Simulation summary

formula & case & theory & remark & isotropic ¹¹⁵In hyperfine coupling a [MHz] & axial ¹¹⁵In hyperfine coupling b (A∥ = a + 2b) [MHz] \\
\hline
bixbyite diindium trioxide & Mo–N complex (Mo$_{\mathrm{In}}$–N$_{\mathrm{O}}$), charge +1, spin 1/2, on the In site with 6 O at a mean 2.19 Å, about C1 symmetry, nucleus: In with 6 O at 2.12 to 2.27 Å, 3.4 Å from the atom with the most spin & HSE06 & the isotropic part lacks core polarization & 196 & 4.27 \\